Ge(100)-(2×1) surface with one OH and one H per dimer (all OH on the same side of the dimer row), etch step (*Ge)2(*GeH)Ge(OH) + HF(g) → (*Ge)2GeF(OH) + *GeH2 (HF breaking the Ge-Ge dimer bond), at the Ge coordinated before reaction to one O (1.80 Å) and three Ge (2.44, 2.45, 2.51 Å), the 2.51 Å bond breaking, 1.28 nm² cell by r²SCAN+rVV10 -> newly formed Ge–F bond distance in the product state 1.77 Å, newly formed Ge–H bond distance in the product state 1.52 Å